[r2SCAN+rVV10] a free-standing (-111) film of 5 cation layers cut from monoclinic (P21/c) HfO2, with 1 HF taken up on each face per 44 Å² cell (remark: not checked against measurements; sensitive to the arrangement of H): spacing between cation layers 1 and 2 (counted from the face with the higher vacuum level) = 3.141 Å, spacing between cation layers 2 and 3 (counted from the face with the higher vacuum level) = 3.146 Å, spacing between cation layers 3 and 4 (counted from the face with the higher vacuum level) = 3.141 Å, spacing between cation layers 4 and 5 (counted from the face with the higher vacuum level) = 3.119 Å
[r2SCAN+rVV10] isolated slab with 6 metal-atom layers built from bulk P21/c ZrO2 in the (001) orientation, surface loading of 3 H2O for every 27 Å² of each face (remark: not checked against measurements; some molecules are loosely bound and turn easily; sensitive to the arrangement of H): spacing between cation layers 1 and 2 (counted from the face with the higher vacuum level) = 2.636 Å, spacing between cation layers 2 and 3 (counted from the face with the higher vacuum level) = 2.612 Å, spacing between cation layers 3 and 4 (counted from the face with the higher vacuum level) = 2.609 Å, spacing between cation layers 4 and 5 (counted from the face with the higher vacuum level) = 2.589 Å, spacing between cation layers 5 and 6 (counted from the face with the higher vacuum level) = 2.575 Å